Simulation summary

At the DFT (PBE) level, a two-dimensional (2D) nanosheet of Bi₂Sb₂Te₃Se₃ (biaxial in-plane strain ε = +1.6%) shows a calculated band gap of 0.4 eV.
According to DFT (PBEsol), cubic AlCu (No. 221) has a density of states within about 0.2 eV of the Fermi level of 0.317 states/eV per atom and a mean Fermi velocity of 8.936 10⁵ m/s.
According to DFT (PBEsol), tetragonal ZrTiS₄ (No. 119) (remark: doubtful) has a density of states within about 0.2 eV of the Fermi level of 0.101 states/eV per atom.
At the DFT (PBEsol) level, a sheet of CdSn3O4 (on the lattice of PbSn3O4) shows a mean distance to the nearest neighbour of 2.185 Å, a height between the outermost atoms of 2.297 Å and a mean distance from the Cd site to its 4 nearest neighbours of 2.166 Å.
At the DFT-LDA level, rhombohedral BiCoO₃ (No. 161) shows a volume of 11 Å³ per atom.
According to DFT-LDA, tetragonal HgZn (No. 123) (remark: without LO-TO splitting) has a top optical phonon of 107 cm⁻¹.
At the DFT (PBE) level, triclinic InAl₂Sb₃ (No. 1) (uniaxially strained by +4.5% along [001]) (remark: doubtful: it relaxed to a cell whose proportions differ from the given one's by over 8%) shows a mean electron mass of 0.03 electron masses.
At the DFT (PBEsol) level, monoclinic SnGeO₄ (No. 12) shows a mean electron mass of 0.42 electron masses.